First-principles data

According to LAK with a full core hole on r²SCAN geometries, an O atom (neighbours Ga at 1.83 Å (which has 4 O), Zn at 1.89 Å (4 O), Ga at 1.90 Å (5 O)) in amorphous Ga-Zn oxide (Ga:Zn = 1:1) (defect-free, quenched sample 4, 1 eV broadening, energy scale calibrated to ZnO's measured peak) (remark: not checked against measurements; a learned potential made the glass) has an oxygen K-edge photoabsorption cross section at peak 1 of 5 of 0.91 Mb, an O K-edge XAS peak cross-section (peak 2 of 5) of 0.86 Mb, an O K-edge absorption cross section at the 3rd of 5 peaks of 1.01 Mb, an O K-edge absorption cross section at the 4th of 5 peaks of 0.64 Mb and an O K-edge absorption cross section at the 5th of 5 peaks of 0.46 Mb.

According to r²SCAN with a full core hole, an O atom (neighbours Ga at 1.83 Å (which has 4 O), Ga at 1.89 Å (5 O), Ga at 2.01 Å (6 O)) in Ga2O3 in the amorphous state (defect-free, melt-quenched sample 6, broadened by 1 eV, energy scale aligned to the experimental peak of ZnO) (remark: not checked against measurements; a learned potential made the glass) has an oxygen K-edge photoabsorption cross section at peak 1 of 2 of 1.20 Mb and an O K-edge XAS peak cross-section (peak 2 of 2) of 0.89 Mb.

At the LAK with a full core hole on r²SCAN geometries level, an O atom (neighbours Zn at 1.94 Å (which has 4 O), In at 2.09 Å (6 O), In at 2.27 Å (6 O), In at 2.30 Å (6 O)) in amorphous In-Zn oxide (In:Zn = 2:1) (defect-free, quenched sample 3, 1 eV broadening, energy scale calibrated to ZnO's measured peak) (remark: not checked against measurements; a learned potential made the glass) shows an oxygen K-edge photoabsorption cross section at peak 1 of 4 of 0.96 Mb, an O K-edge XAS peak cross-section (peak 2 of 4) of 0.77 Mb, an O K-edge absorption cross section at the 3rd of 4 peaks of 0.54 Mb and an O K-edge absorption cross section at the 4th of 4 peaks of 0.34 Mb.

At the r²SCAN with half a core hole level, an O atom (neighbours Zn at 2.00 Å (which has 4 O), Zn at 2.00 Å (3 O), Zn at 2.14 Å (4 O), In at 2.22 Å (6 O); 3.25 Å from the defect) at an O vacancy (charge 0; the missing O was bonded to 4 Zn; nearest metals Zn at 1.6 Å, Zn at 1.8 Å, Zn at 1.8 Å, Zn at 2.2 Å and Zn at 2.7 Å) in amorphous In-Zn oxide (In:Zn = 1:5) (1 eV broadening, energy scale calibrated to ZnO's measured peak) (remark: not checked against measurements; a learned potential made the glass; it may ionize in a larger cell) shows an oxygen K-edge photoabsorption cross section at peak 1 of 3 of 0.98 Mb, an O K-edge XAS peak cross-section (peak 2 of 3) of 0.94 Mb and an O K-edge absorption cross section at the 3rd of 3 peaks of 0.69 Mb.

According to LAK with a full core hole on r²SCAN geometries, an O atom (neighbours Ga at 1.83 Å (which has 4 O), Ga at 1.89 Å (4 O), Ga at 1.92 Å (4 O); 2.22 Å from the defect) at an O vacancy (charge +2; the missing O was bonded to 3 Ga; nearest metals Ga at 2.0 Å, Ga at 2.1 Å, Ga at 2.2 Å, Ga at 2.9 Å and Ga at 3.5 Å) in In-Ga-Zn oxide (amorphous, 1:4:1 metal atomic ratio) (broadening of 1 eV, energy axis shifted so the ZnO peak matches experiment) (remark: not checked against measurements; a learned potential made the glass; includes a lasting rearrangement of the glass) has an oxygen K-edge photoabsorption cross section at peak 1 of 3 of 1.34 Mb, an O K-edge XAS peak cross-section (peak 2 of 3) of 0.83 Mb and an O K-edge absorption cross section at the 3rd of 3 peaks of 0.47 Mb.

At the LAK with a full core hole on r²SCAN geometries level, an O atom (of a hydroxyl; neighbours Ga at 1.86 Å (which has 4 O), In at 2.11 Å (6 O); H at 1.023 Å; 1.02 Å from the defect) at interstitial H (charge +1; as a hydroxyl; nearest metals Ga at 2.3 Å, In at 2.6 Å, In at 2.7 Å, In at 2.9 Å and In at 2.9 Å) in In-Ga-Zn oxide (amorphous, 2:3:1 metal atomic ratio) (broadening of 1 eV, energy axis shifted so the ZnO peak matches experiment) (remark: not checked against measurements; a learned potential made the glass) shows an oxygen K-edge photoabsorption cross section at peak 1 of 3 of 0.71 Mb, an O K-edge XAS peak cross-section (peak 2 of 3) of 0.78 Mb and an O K-edge absorption cross section at the 3rd of 3 peaks of 1.83 Mb.

At the r²SCAN with half a core hole level, an O atom (neighbours Zn at 1.92 Å (which has 4 O), Zn at 1.96 Å (4 O), Zn at 2.04 Å (5 O), Zn at 2.07 Å (4 O)) in a-Ga-Zn-O (cation ratio Ga:Zn = 1:5) (defect-free, melt-quenched sample 3, broadened by 1 eV, energy scale aligned to the experimental peak of ZnO) (remark: not checked against measurements; a learned potential made the glass) shows an oxygen K-edge photoabsorption cross section at peak 1 of 2 of 1.12 Mb and an O K-edge XAS peak cross-section (peak 2 of 2) of 0.93 Mb.

According to LAK with a full core hole on r²SCAN geometries, an O atom (neighbours Zn at 1.92 Å (which has 4 O), In at 2.08 Å (5 O), Zn at 2.14 Å (4 O), In at 2.20 Å (6 O)) in amorphous In-Zn oxide (In:Zn = 1:2) (defect-free, quenched sample 2, 1 eV broadening, energy scale calibrated to ZnO's measured peak) (remark: not checked against measurements; a learned potential made the glass) has an oxygen K-edge photoabsorption cross section at peak 1 of 4 of 1.00 Mb, an O K-edge XAS peak cross-section (peak 2 of 4) of 0.77 Mb, an O K-edge absorption cross section at the 3rd of 4 peaks of 0.70 Mb and an O K-edge absorption cross section at the 4th of 4 peaks of 0.55 Mb.